crystal & symmetry & system & theory & remark & result \\
\hline
the aqueous cleavage of the Zn-O bond of Zn(OH)(H2O)2-OIn(OH)2(H2O) (a cluster model of an oxide of In, Ga, Zn or Sn, such as IGZO or ITO) by acid hydrolysis with H3O⁺ & - & 3 further explicit waters, etchant at 1 mol/L, hydrolysis & r2SCAN-D4/SMD//B3LYP-D4 & this method missed its lab check; the change with temperature is unreliable; the metal has fewer neighbors than in many solids, so may react far more easily than its film; the metal may hold too few waters; ωB97M-V's barriers on metals are below measured ones; forms with a further bridge, which can be much lower, were left out & log10 k (Eyring, per bond, k in s⁻¹, 80 °C, 1 M etchant) 9.5; log10 k (Eyring, per bond, k in s⁻¹, 160 °C, 1 M etchant) 10.0 \\
MgO(111) after surface hydroxylation, with 13.1 OH/nm² in bridging positions & - & surface O atom (bonded to 2 H and 3 Mg; donating an H bond to F, donating an H bond to O; 0.2 Å above the adsorbate-free surface's top heavy atom) beside intact adsorbed WF6, coverage = 1.09/nm2 & r2SCAN on r2SCAN+rVV10 geometries & at best metastable, as a reacted form is lower; a bond of the surface opens & ground-state Bader charge of O -1.43 e; atoms-in-molecules (AIM) charge on O with the core vacancy present and its charge counted -0.90 e \\
monoclinic HfO$_2$(001) with a bridging hydroxyl coverage of 7.6 OH/nm² & - & reaction O-H* + Ta(NMe2)5 → O-Ta(NMe2)4* + HNMe2 (first ligand exchange), surface supercell of 1.06 nm² & r2SCAN+rVV10 & crowded by its periodic images & d(H–N) at the TS (bond formed) 1.36 Å; d(Ta–O) at the TS (bond formed) 2.15 Å; TS bond length of the O–H bond that is cleaved 1.13 Å; TS bond length of the Ta–N bond that is cleaved 2.28 Å; lower bound on the TS imaginary frequency 299 1/cm \\
zinc-blende SiGe & - & Ga substituting for Si next to a missing Si atom, an ordered alloy, charge 0, spin 1/2, about C1 symmetry, nucleus: Si with 4 Ge at 2.39 to 2.41 Å, 2.4 Å from the atom with the most spin & DD-PBE0 on HSE06 geometries & - & spin-up minus spin-down electron count in the atom's Voronoi cell 0.042 electrons \\
hydrogenated amorphous silicon, with 10% H (modelled as H12Si108) & - & reaction Si-Si + HBr → Si-Br + H-Si of one molecule with one Si-Si bond, at one 2.29 Å bond picked as typical, with the attacked Si bonded to 1 H and 3 Si, and the leaving Si to 4 Si at angles of 103°, 113° and 123° to the bond, at the transition state & r2SCAN+rVV10 & a learned potential made the glass; the attacked bond doesn't fully break & q$_{Bader}$(attacked Si) 0.33 e; net atomic charge of the leaving Si from Bader analysis -0.21 e; net atomic charge of the molecule's Br from Bader analysis -0.39 e; net Bader charge on the transferring H -0.03 e \\
a-In–Ga–Zn–O with cation ratio In:Ga:Zn = 2:3:1 & - & Ga atom (bonded to 4 O; 3.43 Å from the defect) at an O vacancy (charge 0; the missing O was bonded to 1 In, 2 Ga and 1 Zn; nearest metals In at 1.6 Å, Ga at 1.7 Å, Ga at 2.3 Å, Zn at 2.8 Å and Ga at 3.4 Å) & DFT (r2SCAN) & such values missed their lab check; a learned potential made the glass & quadrupole interaction constant C_Q of the ⁷¹Ga nucleus 17.2 MHz; EFG asymmetry parameter η 0.75 \\
Cu substituting for Ga near the a-Al$_2$O$_3$/a-InGa$_3$Zn$_2$O$_8$ interface & - & 0.4 Å from interface 1 in a-InGa$_3$Zn$_2$O$_8$, coordinated by 4 O & HISS & one site in one model; a metastable level in HSE06; includes a wider rearrangement of the stack; not converged with the cell's size; its depth differs with its charge & E$_t$ − E$_v$ (+3/0), a-InGa$_3$Zn$_2$O$_8$ 1.46 eV; E$_t$ − E$_v$ (+2/+1), a-InGa$_3$Zn$_2$O$_8$ 2.02 eV \\
H$_3$O⁺-assisted hydrolysis of Si(OH)$_3$–CH$_3$ (a cluster mimicking low-k organosilica) at the Si–C bond in water & - & dissociative route in 1 M etchant with 4 extra explicit solvent waters & PBE0-D3(BJ)/SMD//B3LYP-D4 & this method missed its lab check; probably too high, as the hydronium must stay beside the bond & ΔG of the reactant complex vs. separated reactants (25 °C) 14.5 kJ mol⁻¹; Gibbs energy of the first intermediate relative to the separated reactants (with the bond broken and nothing in its place, 25 °C) 120.6 kJ/mol; Gibbs free energy of the second intermediate (bond cleaved, nothing in its place) relative to the separated reactants at 25 °C 127.2 kJ mol⁻¹; free energy of the product complex with respect to the isolated reactants at 25 °C -62.8 kJ mol⁻¹ \\
hafnon (HfSiO$_4$) & - & Co substituting for Hf, charge 0, spin 5/2, about Cs symmetry, nucleus: O with 1 Si at 1.64 Å, 1 Co at 2.12 Å and 1 Hf at 2.22 Å, 2.12 Å from the atom with the most spin & r2SCAN on HSE06 geometries & in a test radical the isotropic part was over 25% off the all-electron value & ¹⁷O A$_{iso}$ -14.9 MHz; anisotropic ¹⁷O hyperfine coupling constant b (A∥ = a + 2b) -2.19 MHz \\
a-In–Ga–Zn–O with cation ratio In:Ga:Zn = 3:2:1 & - & In atom (bonded to 5 O at 2.10 to 2.25 Å), melt-quench model no. 7, without defects & LAK on r2SCAN geometries & such values missed their lab check, which had only other elements; a learned potential made the glass & ¹¹⁵In NQCC (C_Q) 243 MHz \\
interstitial Sc solute atom in organically modified silicate glass (SiCOH) with two methyl groups to every three Si & - & +1 charge state, average over supercells & DFT (r2SCAN) & not checked against measurements; the glass is a bond-switching model; charge or spin leaves the guest in some cells; an electronic state is unsure; a saddle is unconfirmed; a lower path may be missing & migration barrier over 10 Å from the lowest-energy site 4.12 eV \\
Al(OH)$_2$(H$_2$O)-AsH$_2$ + Br$_2$ reaction in water (Al–As bond oxidation, cluster model of AlAs) & - & microsolvated by 3 additional H2O, c(etchant) = 1 mol/L, oxidation in multiple steps & ωB97M-V/SMD//B3LYP-D4 & this method missed its lab check; no saddle was found, so a constrained structure stands in for it; includes the metal's uptake of water; the metal may hold too few waters & electronic energy of the first transition state relative to the separated reactants (As-Br forms and Br-Br breaks) -62.7 kJ/mol; electronic energy of transition state 2, where the arsenic–oxygen bond forms, relative to infinitely separated reactants -287.1 kJ mol⁻¹ \\
elementary step SiH$_3$N(CH$_3$)$_2$* → SiH$_2$N(CH$_3$)$_2$* + H* on the Si termination of tetragonal MoSi$_2$(112) at 5.6 nm⁻² I precoverage & - & A = 1.24 nm² & rev-vdW-DF2 & this method missed its lab check on clean surfaces' barriers; the surface itself rearranges; the layer rearranges into a higher form than its reference, and a lower one may exist; the search may have missed a lower arrangement of the layer & energy barrier for the surface reaction from the adsorbed initial state 0.51 eV \\
amorphous In-Ga-Zn oxide (In:Ga:Zn = 2:1:1) & - & In atom (bonded to 5 O; 3.18 Å from the defect) at two interstitial H from a split H2 (charge 0; as one H on metal and a hydroxyl; the metals nearest to either H are In at 1.7 Å, Zn at 2.5 Å, Ga at 2.6 Å, In at 2.6 Å and Ga at 3.0 Å) & LAK on r2SCAN geometries & such values missed their lab check, which had only other elements; a learned potential made the glass; the structure isn't a minimum in HSE06 & ¹¹⁵In NQCC (C_Q) 287 MHz \\
wurtzite GaN alloyed with Mg and Sn at 16.7% and 16.7% of the cation sites, respectively & - & zero pressure, single Ga$_{32}$Mg$_8$Sn$_8$N$_{48}$ SQS realization, lowest switching path found with all atoms free to move independently, 48 f.u. & DFT (r2SCAN) & not checked against measurements & ΔE$_{sw}$ (switching barrier) 97.5 meV per formula unit \\
interstitial C near the interface of nitrided SiO2 on the polar faces of 4H-SiC & - & 0.6 Å into the amorphous SiO2 from interface 2, the C face, (000-1), of 4H-SiC against nitrided SiO2, bonded to 2 C at charge +2, bonded to 1 C + 3 Si at charge -2, Fermi level at the VBM of 4H-SiC, against graphite & DFT (r2SCAN) & one site in one model; includes a wider rearrangement of the stack; its depth differs with its charge; not checked against measurements & formation energy (q = +2) 1.64 eV; formation energy (q = -1) 4.40 eV \\
Sc(acac)3 adsorbed on Al/Sc-terminated Al3Sc(111) precovered with 15.3 Al per nm² & - & 2.03 nm² cell, acac: acetylacetonate & r2SCAN+rVV10//rev-vdW-DF2 & the same calculation in rev-vdW-DF2 missed its lab check on clean surfaces; the surface itself rearranges; an adsorbed state may be short-lived; it binds differently on the clean surface & ΔΔE_ads vs. clean surface (positive = weaker binding) 1.06 eV \\
a bilayer of H-MoSeTe (Se-Mo-Te from the bottom) sliding from AbA BcB to AbA CaC stacking & - & sites lettered from the bottom, anions in capitals & optB86b-vdW & not checked against measurements & lattice constant (fixed at the monolayer value) 3.405 Å; change in the electrostatic potential jump, upper minus lower vacuum 110.5 mV; switchable out-of-plane polarization P_2D (half the absolute change in dipole per area) 0.489 pC/m \\
non-crystalline Ga$_2$O$_3$ & - & Ga atom (bonded to 4 O; 3.83 Å from the defect) at interstitial H (charge +1; as a hydroxyl; nearest metals Ga at 2.4 Å, Ga at 2.7 Å, Ga at 3.1 Å, Ga at 3.3 Å and Ga at 3.3 Å) & LAK on r2SCAN geometries & such values missed their lab check; a learned potential made the glass & quadrupole interaction constant C_Q of the ⁷¹Ga nucleus -24.1 MHz \\
α-cristobalite SiO$_2$(101) slab bearing 4.9 single silanols (≡Si-OH) per square nanometer of surface & - & band of the O-H stretch of OH bonded to Si (one mode per cell) at the reacting site after the step O-HfCl3* + glycol → O-HfCl2(OCH2CH2OH)* + HCl (earlier: HfCl4 binds at O-H and loses Cl as HCl), simulation cell of 1.6 nm² & DFT-PBEsol & another conformer than in r2SCAN+rVV10; the product may have lower forms & average interatomic distance in the bonds that stretch 0.977 Å \\
(-111) surface of β-ZrF$_4$ & - & ligand transfer F* + Al(CH3)3 → CH3* + AlF(CH3)2, which hands CH3 to a top Zr atom (originally bonded to 6 F), cell area 1.80 nm² & r2SCAN+rVV10 & - & r(C–Zr) for the newly formed bond, product 2.18 Å \\
Nb_3 on unpassivated Ge(100) p(2×2) (buckled-dimer reconstruction) & - & lowest total energy among the structures sampled, no cluster-surface reaction & rev-vdW-DF2 & the same calculation in r2SCAN+rVV10 missed its lab check; may include a change of the surface itself; an atom lies within the surface; rests on an intact structure that is metastable against reacting with the surface; the flat form isn't level & adatom detachment energy (one atom, final state an isolated adatom) 1.09 eV \\
near-interface Ga dangling bond with three N back-bonds at SiO$_2$ on both polar faces of Al$_{0.25}$Ga$_{0.75}$N & - & 0.6 Å into the Al0.25Ga0.75N from interface 1, the metal face, (0001), of Al0.25Ga0.75N against SiO2, total charge 0, reaction: among the atoms of Ga-H + H2O, a step that breaks Ga-H and O-H and forms Ga-O and H-H & hybrid DFT (HSE06) & one path at one site in one model; not checked against measurements & reaction energy, ΔE 1.09 eV \\
HfZrO$_4$ & #7 & F substituting for O next to H in an interstitial position, at an O site coordinated by 1 Hf and 2 Zr (mean distance 2.11 Å), magnetic moment 0 μB in charge state +2 and 1 μB in charge state +1 & DFT (r2SCAN) & one charge is never the lowest (negative U); the pair isn't bound at some charges; the host also self-traps holes; such energies were too low in their lab check & classical (Franck-Condon) emission energy for radiative hole capture at charge +1 3.50 eV \\
asymmetric (-8 -3 1)/(4 1 1) grain boundary with 52° misorientation in θ-CuAl$_2$ & - & - & DFT (r2SCAN) & - & area-normalised excess volume 0.03 Å \\
reaction MoCl$_5$(SH)(g) + e⁻ → MoCl$_4$(SH)(g) + Cl⁻(g) & - & - & CCSD(T)//ωB97X-D3(BJ) & not checked against measurements; some of this molecule's thresholds have a large triples correction & thermochemical reaction threshold ΔE(0 K) -2.39 eV \\
alpha-Al$_2$O$_3$ & - & Hf substituting for Al next to La substituting for Al, charge 0, spin 1/2, about C3 symmetry, nucleus: La with 9 O at 2.16 to 2.98 Å, part of the defect, 3.0 Å from the atom with the most spin & DD-PBE0 on HSE06 geometries & hardly checked against measurements for such a metal; the isotropic part lacks core polarization & isotropic HFCC for lanthanum-139 19.3 MHz; axial component T of the ¹³⁹La A-tensor (A∥ = a$_{iso}$ + 2T) 4.57 MHz \\
SiCl$_2$OC(CH$_3$)(CHC(CH$_3$)(O))* → SiClOC(CH$_3$)(CHC(CH$_3$)(O))* + Cl* on Sc/Si-terminated ScSi(010) (axes c < a < b) & - & - & harmonic transition-state theory on RPBE//rev-vdW-DF2 & - & log₁₀ of the forward rate constant k$_f$ (s⁻¹) at 200 °C 12.2; log₁₀ of the forward rate constant k$_f$ (s⁻¹) at 300 °C 12.3; log₁₀ of the forward rate constant k$_f$ (s⁻¹) at 400 °C 12.4; log10 k$_b$ (s⁻¹ per site, unit coverages) at 300 °C 2.7 \\
Si on Ga's site with added H near the interface of amorphous Al2O3 on β-Ga2O3(-201) & - & 2.3 Å on the β-Ga$_2$O$_3$ side of interface 1 & hybrid DFT (HSE06) & one site in one model; shallow levels aren't counted; its depth differs with its charge & stable charge across the gap of β-Ga2O3 2 e \\
bare β-Si3N4(0001) & - & B atom (in BF2; bonded to 2 F, and to N of the surface) of reacted BF3 (split into BF2 (on N and Si) and F (on Si)), coverage 0.67 per nm² & PBEsol ΔSCF on r2SCAN+rVV10 geometries & its lab check passed, but had no case like this; the surface is metastable, as it has a lower form; other products may be lower; less sure, as electrons probably drifted into a level that the hole pulls down & BE(B 1s) relative to E$_{vac}$ of the surface prior to adsorption (single-line experimental calibration) 200.04 eV \\
reaction Ru(cyclo[C(CH2CH2)CHCHCHCH])(EtCp)* → Ru(EtCp)* + cyclo[C(CH2CH2)CHCHCHCH]* on Al/Ru-terminated RuAl(110) & - & - & harmonic transition-state theory on rev-vdW-DF2 & this method missed its lab check on barriers & log10 k$_b$ (s⁻¹ per site, unit coverages) at 300 °C 1.7 \\
the reaction Al(CH3CH(CH2)CH3)2(dmap)* → Al(CH3CH(CH2)CH3)(dmap)* + CH3CH(CH2)CH3* on Al-terminated Ni2Al3(10-11) & - & dmap: 1-dimethylamino-2-propoxide & r2SCAN+rVV10//rev-vdW-DF2 & the same calculation in rev-vdW-DF2 missed its lab check & energy barrier for the surface reaction from the adsorbed initial state 0.36 eV; E$_{TS}$ relative to the gas-phase reactant -1.70 eV \\